hexagonal NbMoTe4 (No. 187) was studied in HSE06, where its calculated E_g equals 0.0 eV.
Within OFR2, inverse Heusler Mn2CoSi (F-43m) (remark: doubtful) is found to have a calculated E_g of 0.0 eV.